Computed values

Task: estimate the r2SCAN result for cubic CoHfSi in F-43m.
Answer: N(E) within ~0.2 eV of E_F 0.875 states/eV per atom, mean Fermi velocity ⟨v_F⟩ 2.307 10⁵ m/s, spin polarization P close to the Fermi level -68.75 % and max. atomic spin moment m_s 0.576 μB